crystal & case & functional & remark & ⁷¹Ga quadrupole coupling constant (C_Q) [MHz] \\
\hline
low-density amorphous structure of InGaZnO4 at 4.75 grams per cubic centimetre & Ga atom (bonded to 4 O; 3.15 Å from the defect) at interstitial H (charge +1; as a hydroxyl; nearest metals Ga at 2.4 Å, Zn at 2.6 Å, Ga at 3.2 Å, In at 3.2 Å and Ga at 3.4 Å) & HSE06 on r²SCAN geometries & such values missed their lab check; a learned potential made the glass; includes a lasting rearrangement of the glass & -8.4 \\